At the PBEsol level, orthorhombic CaZn<sub>3</sub>S<sub>4</sub> (Amm2) shows a formation energy per atom of -1.01 eV per atom.
At the mBEEF level, triclinic Sn<sub>5</sub>Pb<sub>3</sub>O<sub>12</sub> (P1) (remark: doubtful: it includes the strain energy of another functional's geometry) shows a formation energy per atom of -1.32 eV per atom.
At the SevenNet-l3i5 (machine-learned potential) level, hexagonal CrIr<sub>5</sub> (P-62m) shows a formation energy per atom of -0.17 eV per atom.
According to r2SCAN, Cs4Cd2Se3S (Cm) has a formation energy per atom of -1.22 eV per atom.
According to BLYP, tetragonal BaPtZn<sub>2</sub>Ga (I4mm) has a formation energy per atom of -0.61 eV per atom.
At the rVV10 level, triclinic MnPtSe<sub>4</sub> (P-1) shows a formation energy per atom of -0.37 eV per atom.
At the r2SCAN level, Cr2Ge2STe3 (R3m) shows a formation energy per atom of -0.21 eV per atom.
According to HSE06, orthorhombic Au<sub>3</sub>Si (Pmmm) (remark: doubtful: it includes the strain energy of another functional's geometry) has a formation energy per atom of 0.16 eV per atom.
At the PET-OMAD-S (machine-learned potential) level, orthorhombic Cs<sub>3</sub>TaS<sub>2</sub>Se<sub>2</sub> (Fmm2) shows a formation energy per atom of -1.22 eV per atom.
According to HSE06, cubic Au<sub>3</sub>VSe<sub>4</sub> (P-43m) has a formation energy per atom of -0.32 eV per atom.
At the LDA level, rhombohedral Ga<sub>7</sub>NP<sub>3</sub>As<sub>3</sub> (R3m) (remark: doubtful: it includes the strain energy of another functional's geometry) shows a formation energy per atom of -0.29 eV per atom.
According to PBEsol, orthorhombic WTi<sub>3</sub>N<sub>4</sub> (Pmm2) has a formation energy per atom of -1.42 eV per atom.
According to AM05, Ni4InSb (C2/m) (remark: doubtful: it includes the strain energy of another functional's geometry) has a formation energy per atom of -0.08 eV per atom.
According to PBEsol, trigonal CsSnTlCl<sub>6</sub> (P312) has a formation energy per atom of -1.16 eV per atom.
At the PBEsol level, GaAlAsSb (Pmm2) shows a formation energy per atom of -0.21 eV per atom.
At the MS-PBEl level, tetragonal Pt<sub>5</sub>AlGa (P4/mmm) shows a formation energy per atom of -0.59 eV per atom.